Calculations on RbRh2VTe6 (P-31m, trigonal) with r2SCAN+rVV10 yield a density of 5.60 g/cm³, an energy above competing phases of 93 meV/atom, a cohesive energy of 3.77 eV/atom and a states at Fermi level of 0.43 per eV per atom. With r²SCAN, we obtain for LiRh3NbO8 (R-3m) (remark: the magnetic order is undecided) a largest atomic moment of 0.17 μB, a magnetisation of 0.08 T, a size of the spin polarisation at Fermi level of 81 % and a lead of parallel spins over the best other order of 0.0 meV per magnetic atom.